Calculated properties

1. NaSi2N3 (space group Cmc21, orthorhombic): AMSET (on r2SCAN's bands) electron mobility (μ_e) of the cell's absorber 274.6 cm² V⁻¹ s⁻¹, hole drift mobility in the PV cell 24.9 cm² V⁻¹ s⁻¹
2. Ag2I3Br (space group P-1, triclinic): AMSET (on r2SCAN's bands) electron mobility (μ_e) of the cell's absorber 8.8 cm² V⁻¹ s⁻¹, hole drift mobility in the PV cell 10.4 cm² V⁻¹ s⁻¹
3. Cd5Te4S (space group R3m, rhombohedral): AMSET (on r2SCAN's bands) electron mobility (μ_e) of the cell's absorber 390.1 cm² V⁻¹ s⁻¹, hole drift mobility in the PV cell 122.0 cm² V⁻¹ s⁻¹
4. Li2Mo3S4 (space group P1): AMSET (on r2SCAN's bands) electron mobility (μ_e) of the cell's absorber 30.1 cm² V⁻¹ s⁻¹, hole drift mobility in the PV cell 9.9 cm² V⁻¹ s⁻¹
5. GaLaTe2 (space group R-3m, rhombohedral), light: 405, lifetime: 1, gap: HSE06, bands: semilocal: AMSET (on r2SCAN's bands) electron mobility (μ_e) of the cell's absorber 27.0 cm² V⁻¹ s⁻¹, hole drift mobility in the PV cell 103.2 cm² V⁻¹ s⁻¹
6. orthorhombic GeS (space group Pnma, orthorhombic), light: sun, lifetime: 1, gap: HSE06, bands: semilocal: AMSET (on r2SCAN's bands) electron mobility (μ_e) of the cell's absorber 177.6 cm² V⁻¹ s⁻¹, hole drift mobility in the PV cell 87.1 cm² V⁻¹ s⁻¹
7. YAlSe3 (space group Pm), light: 520, lifetime: 1, gap: G0W0, bands: semilocal: AMSET (on r2SCAN's bands) electron mobility (μ_e) of the cell's absorber 16.2 cm² V⁻¹ s⁻¹, hole drift mobility in the PV cell 5.9 cm² V⁻¹ s⁻¹
8. chalcopyrite-type NaPN2: AMSET (on r2SCAN's bands) electron mobility (μ_e) of the cell's absorber 33.9 cm² V⁻¹ s⁻¹, hole drift mobility in the PV cell 7.5 cm² V⁻¹ s⁻¹
9. InYSe3 (space group R3m, rhombohedral): AMSET (on r2SCAN's bands) electron mobility (μ_e) of the cell's absorber 120.6 cm² V⁻¹ s⁻¹, hole drift mobility in the PV cell 19.7 cm² V⁻¹ s⁻¹
10. stannite-type InZn2CuSe4, light: 638, lifetime: 1, gap: HSE06, bands: semilocal, hole mobility: 5.7: AMSET (on r2SCAN's bands) (remark: with an input set by hand) electron mobility (μ_e) of the cell's absorber 983.6 cm² V⁻¹ s⁻¹
11. IrSbTe (space group P213, cubic): AMSET (on r2SCAN's bands) electron mobility (μ_e) of the cell's absorber 87.7 cm² V⁻¹ s⁻¹, hole drift mobility in the PV cell 287.4 cm² V⁻¹ s⁻¹
12. SbAsSe3 (space group P21/c, monoclinic), light: 638, lifetime: 1, gap: HSE06, bands: semilocal, electron mobility: 45, hole mobility: 70, shift: -0.06: a device simulation on DFT inputs (remark: with an input set by hand) electron mobility (μ_e) of the cell's absorber 45.0 cm² V⁻¹ s⁻¹, hole drift mobility in the PV cell 70.0 cm² V⁻¹ s⁻¹
13. Sn2Zn2SbP3 (space group C2, monoclinic): AMSET (on r2SCAN's bands) electron mobility (μ_e) of the cell's absorber 4266.3 cm² V⁻¹ s⁻¹, hole drift mobility in the PV cell 541.0 cm² V⁻¹ s⁻¹
14. SnZrO3 (space group R-3, rhombohedral): AMSET (on r2SCAN's bands) electron mobility (μ_e) of the cell's absorber 20.5 cm² V⁻¹ s⁻¹, hole drift mobility in the PV cell 78.0 cm² V⁻¹ s⁻¹
15. BiSe2 (space group C2/m, monoclinic): AMSET (on r2SCAN's bands) electron mobility (μ_e) of the cell's absorber 165.3 cm² V⁻¹ s⁻¹, hole drift mobility in the PV cell 94.4 cm² V⁻¹ s⁻¹
16. chalcopyrite CdSiAs2: AMSET (on r2SCAN's bands) electron mobility (μ_e) of the cell's absorber 2395.4 cm² V⁻¹ s⁻¹, hole drift mobility in the PV cell 368.2 cm² V⁻¹ s⁻¹
17. Tl2GeS3 (space group P-1, triclinic), light: 520, lifetime: 1, gap: G0W0, bands: semilocal: AMSET (on r2SCAN's bands) electron mobility (μ_e) of the cell's absorber 19.5 cm² V⁻¹ s⁻¹, hole drift mobility in the PV cell 8.4 cm² V⁻¹ s⁻¹
18. GaAl2As3 (space group Cc): AMSET (on r2SCAN's bands) electron mobility (μ_e) of the cell's absorber 387.9 cm² V⁻¹ s⁻¹, hole drift mobility in the PV cell 196.0 cm² V⁻¹ s⁻¹
19. Ca2PI (space group R-3m): AMSET (on r2SCAN's bands) electron mobility (μ_e) of the cell's absorber 26.5 cm² V⁻¹ s⁻¹, hole drift mobility in the PV cell 4.2 cm² V⁻¹ s⁻¹
20. SnP2S6 (space group R3, rhombohedral), light: sun, lifetime: 1, gap: HSE06, bands: semilocal, shift: -0.39: AMSET (on r2SCAN's bands) (remark: with an input set by hand) electron mobility (μ_e) of the cell's absorber 46.5 cm² V⁻¹ s⁻¹, hole drift mobility in the PV cell 14.8 cm² V⁻¹ s⁻¹
21. chalcopyrite ZnSiAs2 (space group I-42d, tetragonal): AMSET (on r2SCAN's bands) electron mobility (μ_e) of the cell's absorber 517.4 cm² V⁻¹ s⁻¹, hole drift mobility in the PV cell 524.6 cm² V⁻¹ s⁻¹
22. Cd2OS (space group I-42d, tetragonal): AMSET (on r2SCAN+U's bands) electron mobility (μ_e) of the cell's absorber 521.1 cm² V⁻¹ s⁻¹, hole drift mobility in the PV cell 15.9 cm² V⁻¹ s⁻¹
23. alpha-ZnP2: AMSET (on r2SCAN's bands) electron mobility (μ_e) of the cell's absorber 157.8 cm² V⁻¹ s⁻¹, hole drift mobility in the PV cell 198.3 cm² V⁻¹ s⁻¹
24. InBi2Se4I (space group C2/m, monoclinic), light: 638, lifetime: 1, gap: HSE06, bands: semilocal, shift: -0.088: AMSET (on r2SCAN's bands) (remark: with an input set by hand) electron mobility (μ_e) of the cell's absorber 54.1 cm² V⁻¹ s⁻¹, hole drift mobility in the PV cell 5.9 cm² V⁻¹ s⁻¹
25. SnLi2S3 (space group C2/c, monoclinic): AMSET (on r2SCAN's bands) electron mobility (μ_e) of the cell's absorber 16.0 cm² V⁻¹ s⁻¹, hole drift mobility in the PV cell 14.4 cm² V⁻¹ s⁻¹
26. SiTe (space group Cmc21, orthorhombic): AMSET (on r2SCAN's bands) electron mobility (μ_e) of the cell's absorber 237.3 cm² V⁻¹ s⁻¹, hole drift mobility in the PV cell 71.1 cm² V⁻¹ s⁻¹
27. Er2O2Se (space group P-3m1, trigonal): AMSET (on r2SCAN's bands) electron mobility (μ_e) of the cell's absorber 38.2 cm² V⁻¹ s⁻¹, hole drift mobility in the PV cell 34.4 cm² V⁻¹ s⁻¹
28. Cd3Mg2TeS4 (space group I-4m2, tetragonal): AMSET (on r2SCAN's bands) electron mobility (μ_e) of the cell's absorber 191.0 cm² V⁻¹ s⁻¹, hole drift mobility in the PV cell 23.4 cm² V⁻¹ s⁻¹